DFT results

Crystal	Symmetry	Functional	Energy of mixing from CaCdGe and CaCdSi in the P4/nmm structure [meV/atom]
Ca4Cd4SiGe3	I4mm	r2SCAN+D3(BJ)-ATM	0.075